formula  symmetry  system  theory  ballistic conductance per area (across the (111) plane) [×10¹⁵ S/m²]
Sc₄BCl₆  Pbam, No. 55  structure optimized with r2SCAN, axes chosen so that b > a > c  r²SCAN  0.232